We ran ωB97M-V//ωB97X-D3(BJ) on gaseous MnO3 (name: manganese trioxide) and found that its Mn 3d share of the orbital emptied by vertical ionization is 59 %, its O 2p share of the orbital emptied by vertical ionization is 29 %, its Mn 4s share of the orbital emptied by vertical ionization is 10 % and its root-mean-square radius of the orbital emptied by vertical ionization is 1.2 Å.